Simulation summary

Cu2 Ge1 S3 (Imm2) by r2SCAN + SOC (remark: The undoped crystal's own electrons and holes change the coefficient by 10 μV/K or more up to 10²⁰ per cm³ at 300 K, up to 10²⁰ at 600 K and up to 10²¹ at 900 K, and the second set's often at heavier doping and lower temperature too. Those values, of which some even have their sign reversed, hang on the overlap, and on giving electrons and holes the same relaxation time. r2SCAN can close a real gap. HSE06 gives these bands a gap of 0.65 eV) => undoped Seebeck coefficient (c, 300 K) 12 μV/K, undoped Seebeck coefficient (c, 600 K) 18 μV/K, undoped Seebeck coefficient (c, 900 K) 39 μV/K
AgCu(BF4)2 (P-3m1) by r2SCAN + SOC (remark: The undoped crystal's own electrons and holes change the coefficient by 10 μV/K or more up to 10¹⁹ per cm³ at 600 K and up to 10²⁰ at 900 K, and the second set's often at heavier doping and lower temperature too. Those values, of which some even have their sign reversed, hang on the gap, and on giving electrons and holes the same relaxation time. r2SCAN usually makes a gap too narrow. HSE06 gives these bands a gap of 3.28 eV; The holes are so heavy that they may hop rather than move in bands, which the calculation assumes) => undoped Seebeck coefficient (a, 900 K) -599 μV/K, undoped Seebeck coefficient (c, 900 K) -598 μV/K
half-Heusler LuNiSb by HSE06 + SOC => undoped Seebeck coefficient (300 K) 100 μV/K, undoped Seebeck coefficient (600 K) 35 μV/K, undoped Seebeck coefficient (900 K) 18 μV/K
Ag3BiS3 (R3c) by HSE06 + SOC => undoped Seebeck coefficient (a, 900 K) 388 μV/K, undoped Seebeck coefficient (c, 900 K) -164 μV/K
Na2 S5 (Pnma) by r2SCAN + SOC => undoped Seebeck coefficient (900 K) -173 μV/K
As4 Hf1 Ni3 Pd1 Zr2 (Pm) by HSE06 + SOC => undoped Seebeck coefficient (300 K) 6 μV/K, undoped Seebeck coefficient (600 K) 4 μV/K, undoped Seebeck coefficient (900 K) 0 μV/K
Pt2 Sc1 Si1 (Cmcm) by r2SCAN + SOC (remark: The undoped crystal's own electrons and holes change the coefficient by 10 μV/K or more up to 10²¹ per cm³ at 300 K, up to 10²¹ at 600 K and up to 10²¹ at 900 K, and the second set's often at heavier doping and lower temperature too. Those values hang on the overlap, and on giving electrons and holes the same relaxation time) => undoped Seebeck coefficient (300 K) 4 μV/K, undoped Seebeck coefficient (600 K) 6 μV/K, undoped Seebeck coefficient (900 K) 7 μV/K
Fe3C-type Pd3Si by r2SCAN + SOC (remark: The undoped crystal's own electrons and holes change the coefficient by 10 μV/K or more up to 10²¹ per cm³ at 300 K, up to 10²¹ at 600 K and up to 10²¹ at 900 K, and the second set's often at heavier doping and lower temperature too. Those values, of which some even have their sign reversed, hang on the overlap, and on giving electrons and holes the same relaxation time) => undoped Seebeck coefficient (c, 300 K) -10 μV/K, undoped Seebeck coefficient (c, 600 K) -5 μV/K, undoped Seebeck coefficient (c, 900 K) 1 μV/K